crystal; symmetry; system; method; remark; result
Al2O3 on Ge(001); -; "Ge atom (bonded to 1 N at 1.92 Å and 3 Ge at 2.49 to 2.57 Å; bonded to the added N; 1.8 Å into the Ge from the interface) at a Ge dangling bond (backed by three Ge) with N in place of the Ge (charge -2; 1.2 Å into the Ge from the interface) in a stack"; PBEsol ΔSCF on HSE06 geometries; "atoms' shifts narrowly missed their lab check; one small model of the interface"; "Ge 2p core-level shift relative to the same atom in the defect-free structure -0.21 eV; Ge 2p binding-energy shift excluding final-state screening, vs. the same atom with no defect -0.08 eV; screening part of the defect-induced Ge 2p core-level shift (same atom, with vs. without the defect) -0.13 eV"
A-La₂O₃; -; point defect Ge_La, charge -3, atom: Ge with 2 O at 2.00 to 2.09 Å and 2 La at 3.15 to 3.24 Å, part of the defect; HSE06 ΔSCF on r²SCAN geometries; such values missed their lab check; Ge 2p core-level shift with respect to Ge_La in the +1 charge state -3.01 eV
β-Ga₂O₃; -; Ge_Ga–Hᵢ, charge 0, on the Ga site with 4 O at 1.84 to 1.87 Å, atom: Ge with 1 H at 1.57 Å and 4 O at 1.82 to 1.87 Å, part of the defect; PBEsol ΔSCF on r²SCAN geometries; such values missed their lab check; Ge 2p core-level shift with respect to Ge_Ga in the +1 charge state -1.19 eV
zinc-blende SiGe; F-43m; Ir on Si's site, an ordered alloy, charge -1, atom: Ge with 3 Si at 2.37 Å and 1 Ir at 2.38 Å, 2.4 Å from the defect; r²SCAN ΔSCF; "such values missed their lab check; metastable, as the same atoms form a lower defect; the ground state's spin is unsure; one k-point can split like atoms by about 0.3 eV"; "Ge 2p core-electron binding energy shift (ΔCEBE) relative to the pristine lattice -0.94 eV; initial-state Ge 2p binding-energy shift with respect to the pristine crystal -0.84 eV; final-state contribution to the Ge 2p core-level shift relative to the perfect crystal -0.10 eV"
Si₀.₅Ge₀.₅ grown pseudomorphically on Si(001); -; "Ge atom (bonded to 3 Si at 2.40 to 2.55 Å; 2.1 Å from the defect's centre; 7.7 Å into the Si0.5Ge0.5 from the other interface) at a Si vacancy (charge 0; 7.7 Å into the Si0.5Ge0.5 from the interface) in a stack"; PBEsol ΔSCF on HSE06 geometries; "atoms' shifts narrowly missed their lab check; one small model of the interface"; "Ge 2p binding energy shift referenced to the average in the interior of defect-free Si₀.₅Ge₀.₅ -0.23 eV; ΔE_init(Ge 2p) relative to the mean binding energy inside defect-free Si₀.₅Ge₀.₅ -0.01 eV; final-state contribution to the Ge 2p binding-energy shift relative to the mean line inside defect-free Si₀.₅Ge₀.₅ -0.22 eV"
SiO2 on Si0.75Ge0.25(001) strained to Si; -; "Ge atom (bonded to 4 Si at 2.41 to 2.70 Å; 2.1 Å from the defect's centre; 7.4 Å into the Si0.75Ge0.25 from the interface) at a Ge vacancy (charge -2; 6.3 Å into the Si0.75Ge0.25 from the interface) in a stack"; r²SCAN ΔSCF on HSE06 geometries; "atoms' shifts narrowly missed their lab check; one small model of the interface; the alloy is an ordered stand-in"; Ge 2p binding energy shift referenced to the average in the interior of defect-free Si₀.₇₅Ge₀.₂₅ -1.09 eV
Ge; -; As_Ge–S_Ge, at the measured lattice, charge +1, atom: Ge with 1 S at 2.37 Å and 3 Ge at 2.43 to 2.47 Å, 2.4 Å from the defect; HSE06 ΔSCF on r²SCAN geometries; "such values missed their lab check; one k-point can split like atoms by about 0.3 eV"; Ge 2p core-electron binding energy shift (ΔCEBE) relative to the pristine lattice 0.82 eV
4H-SiC; P63mc; Ge on Si's site next to P on Si's site, 4H polytype, charge +1, on the Si site with 4 C at 1.89 to 1.90 Å and the Si site with 4 C at 1.88 to 1.89 Å, atom: Ge with 4 C at 1.95 to 1.99 Å, part of the defect; HSE06 ΔSCF on r²SCAN geometries; such values missed their lab check; Ge 2p core-level shift with respect to Ge_Si in the 0 charge state 0.47 eV
ZnSe; -; point defect Ge_Zn, charge +2, atom: Ge with 4 Se at 2.41 Å, part of the defect; HSE06 ΔSCF on r²SCAN geometries; such values missed their lab check; Ge 2p core-level shift with respect to Ge_Zn in the 0 charge state 2.15 eV
GeO₂ on (001)-oriented Ge; -; "Ge atom (bonded to 4 O at 1.72 to 1.74 Å; 3.7 Å from the defect's centre; 3.1 Å into the amorphous GeO2 from the interface) at interstitial H (charge -1; 3.9 Å into the amorphous GeO2 from the interface) in a stack"; r²SCAN ΔSCF on HSE06 geometries; "atoms' shifts narrowly missed their lab check; one small model of the interface; a bond of the stack has broken; includes this model's interface dipole"; Ge 2p core-level shift relative to the mean binding energy inside defect-free Ge 1.85 eV